Simulation summary

With DFT-r2SCAN, we obtain for Ag₄CuMg₄Gd (P4/m) a ρ of 6.60 g/cm^3, an E_hull (compound itself excluded from the hull) of 71 meV/atom, a cohesive energy (E_coh) of 2.77 eV atom⁻¹ and a N(EF) of 0.37 per eV per atom.

Calculations on CoCs₅O₄ (I4̄) with DFT-PBE yield a ρ of 3.53 g/cm^3, a cohesive energy (E_coh) of 3.19 eV atom⁻¹ and a N(EF) of 0.70 per eV per atom.

With r2SCAN+U+rVV10, we obtain for Fe3Cl8 (P3121) a ρ of 3.00 g/cm^3 and an E_hull (compound itself excluded from the hull) of 31 meV/atom.

With DFT-r2SCAN, we obtain for Mn₄CsAsSe₃ (Amm2) a ρ of 4.04 g/cm^3 and a cohesive energy (E_coh) of 3.61 eV atom⁻¹.

Calculations on CuTi₄P₃ (P3̄1m) with DFT-PBEsol yield a ρ of 5.22 g/cm^3 and a N(EF) of 1.14 per eV per atom.

Calculations on MoLiO₂ (C2/m) with DFT-r2SCAN yield a ρ of 6.14 g/cm^3, an E_hull (compound itself excluded from the hull) of 21 meV/atom, a cohesive energy (E_coh) of 5.31 eV atom⁻¹ and a N(EF) of 0.11 per eV per atom.

Calculations on Co₃Ni₁₁Na₃O₂₈ (P1) with r2SCAN+rVV10 yield a ρ of 4.77 g/cm^3, an E_hull (compound itself excluded from the hull) of 11 meV/atom and a cohesive energy (E_coh) of 4.54 eV atom⁻¹.

Calculations on Mg₂ThC₂ (P3̄m1) with DFT-r2SCAN yield a ρ of 6.42 g/cm^3, an E_hull (compound itself excluded from the hull) of 134 meV/atom and a cohesive energy (E_coh) of 5.02 eV atom⁻¹.

With DFT-r2SCAN, we obtain for RuBaH₈ (I4̄m2) a ρ of 3.92 g/cm^3 and a cohesive energy (E_coh) of 3.03 eV atom⁻¹.

Calculations on Sn₃IrCo₂Hf₃ (P6̄2m) with DFT-r2SCAN yield a ρ of 12.27 g/cm^3, an E_hull (compound itself excluded from the hull) of 51 meV/atom, a cohesive energy (E_coh) of 5.52 eV atom⁻¹ and a N(EF) of 0.21 per eV per atom.

Calculations on Cs2FeCl4 (Imma) with r2SCAN+U+rVV10 yield a ρ of 3.54 g/cm^3.

Experiment gives CuCl2 (C2/m) a cohesive energy of 2.85 eV per atom (heats of formation). Experiment gives CuCl2 (phase not stated) a density of 3.4 g/cm³ (monoclinic crystals). With r2SCAN+rVV10, we obtain for CuCl2 (Cc) a ρ of 3.67 g/cm^3, an E_hull (compound itself excluded from the hull) of 30 meV/atom and a cohesive energy (E_coh) of 3.02 eV atom⁻¹.